- As₂LaZn (#129): r²SCAN volume 22.3 Å³/atom
- HfSnZr (#157): r2SCAN+D3(BJ)+SOC density of states within about 0.4 eV of the Fermi level 0.547 states/eV per atom